Formula; Symmetry; System; Theory; Remark; Substitution energy [eV]
Cu₇Zn; Fm3̄m, #225; Au_Zn center, 1 in 4; r2SCAN+SOC; doubtful; 0.15
ordered inverse spinel Mg₂TiO₄; -; Bi_Ti center, 1 in 4; LAK; doubtful: it includes the strain energy of another functional's geometry; 8.62
MgWRh2; P4/mmm; Ta substituting for W, 1 in 8; PET-MAD-S 1.6 (machine-learned potential); -; -1.30
Sb₄AsTe₇; P3̄m1, #164; Si_As center, 1 in 4; BEEF-vdW; -; 0.13
Zr₆GaBi; Pm3̄, #200; Ge_Ga center, 1 in 4; r²SCAN; -; -0.20
wurtzite BeO; P63mc; Sb substituting for Be, 1 in 24; r²SCAN; -; 12.06
K2LiAlH6; Fm-3m; Sr substituting for K, 1 in 8; r²SCAN; doubtful; 0.41
AgCd2InSe4; I-42m; Zn substituting for Ag, 1 in 4; PBEsol; -; -0.20
wurtz-stannite MgCu₂SiS₄; -; Mo_Mg center, 1 in 4; HSE06; -; 4.20
ScFe₆Ge₄; R3̄m, #166; Sb_Ge center (10-fold site), 1 in 16; MACE-MPA-0 (machine-learned potential); not the ground state; 0.98
K₂LiCrF₆; Fm3̄m, #225; Ti_Cr center, 1 in 4; r²SCAN; -; -1.66
In₂B₅N₇; Cm, #8; Ga_B center (site 4 of 5), 1 in 15; PBEsol; -; 1.43